DFT results

| formula | system | functional | remark | calculated mean energy of the minority-spin Ge s level in the gap (above the valence band edge) [eV] | calculated bottom of the minority-spin Ge s level in the gap (above the valence band edge) [eV] | calculated top of the minority-spin Ge s level in the gap (above the valence band edge) [eV] | filling of the minority-spin Ge s level in the gap [%] | share on Ge of the minority-spin Ge s level in the gap [%] |
|---|---|---|---|---|---|---|---|---|
| heavily germanium-doped AlN (P63mc, 2.78% of the aluminum replaced, 1.3×10²¹ dopant atoms/cm³) | periodic array of neutral dopants, at the undoped r2SCAN lattice, no spin-orbit coupling | DFT-r2SCAN | not checked against measurements | 4.68 | 4.36 | 4.81 | 0.0 | 33 |